First-principles data

Q: What does LDA give for an Al atom occupying a Ni lattice site (Al(Ni)) (site 2 of 2) in Ni2PtIrSi4 [Pm, no. 6] (1 out of 8) (remark: doubtful: it includes the strain energy of another functional's geometry)?
A: The substitution energy is 1.61 eV.

Q: What does PBEsol give for a Si atom occupying a Mn lattice site (Si(Mn)) in AlMn3Ir4 [Im-3m, no. 229] (1 out of 12)?
A: The substitution energy is -1.48 eV.

Q: What does PET-OMat-S+D3(BJ) (machine-learned potential) give for a Zn atom occupying an Al lattice site (Zn(Al)) (site 1 of 2) in Al2ScYN4 [P2/m, no. 10] (1 out of 8)?
A: The substitution energy is 3.19 eV.

Q: What does r2SCAN give for Pb substituting for Bi in LiBi [P4/mmm] (1 in 16)?
A: The substitution energy is 0.09 eV.